Calculated properties

With scalar-relativistic LDA, we obtain for a neutral Li atom interacting with a neutral Se atom in vacuum (lowest potential curve found, separated-atom asymptote set to zero) (remark: not checked against measurements) an interatomic potential energy U(r) at r = 0.1 Å of 7173.5 eV, an interatomic potential energy U(r) at r = 0.125 Å of 4985.6 eV, an interatomic potential energy U(r) at r = 0.15 Å of 3613.9 eV, an interatomic potential energy U(r) at r = 0.2 Å of 2058.4 eV, an interatomic potential energy U(r) at r = 0.25 Å of 1276.5 eV and an interatomic potential energy U(r) at r = 0.3 Å of 850.6 eV.
With r2SCAN, we obtain for a Zn atom (bonded to 3 O and 1 H; to 4 O without the defect; 1.84 Å from the defect) at an O vacancy holding one H (charge +1; as H on metal; the missing O was bonded to 1 In and 3 Zn; nearest metals Zn at 1.9 Å, Zn at 2.0 Å, In at 2.4 Å, Zn at 2.8 Å and Zn at 3.1 Å) in non-crystalline In-Zn oxide of metal composition In:Zn = 1:5 (remark: not checked against measurements; a learned potential made the glass; without the cell's charged background, about 0.2 eV higher per unit of positive charge; with the core hole its sign may differ) a Zn 1s BE shift (initial state only) vs. mean Zn BE of the defect-free film of 0.45 eV and a Zn 1s BE shift (initial state only, same atom, defective minus pristine) of 0.72 eV.